When a Cl<sub>O</sub> center in Ag<sub>2</sub>F<sub>2</sub>O<sub>6</sub>Se<sub>2</sub>Zr (Cmce) (on the 8f position with (x, y, z) = (0, 0.24, 0.92)) is calculated with HSE06, the (0/+) donor level above the valence band is 1.40 eV, the (0/+) donor level below the conduction band is 2.35 eV, the (-/0) acceptor level above the valence band is 2.14 eV and the (-/0) acceptor level below the conduction band is 1.61 eV.

We ran HSE06 on a Cu<sub>i</sub> center in tungstenite (S<sub>2</sub>W) (P6<sub>3</sub>/mmc) and found that its (0/+) donor level above the valence band is 1.51 eV and its (0/+) donor level below the conduction band is 0.08 eV.

When a N<sub>S</sub> center in Bi<sub>4</sub>In<sub>2</sub>S<sub>9</sub> (P-3c1) (12g site at (0.03, 0.35, 0.91)) is calculated with HSE06, the (-/+) transition level above the valence band is 0.34 eV and the (-/+) transition level below the conduction band is 0.92 eV.

When a F<sub>i</sub> center in rutile O<sub>2</sub>Ti is calculated with DD-RSH-CAM, the (-/+) transition level above the valence band is 2.42 eV and the (-/+) transition level below the conduction band is 1.66 eV.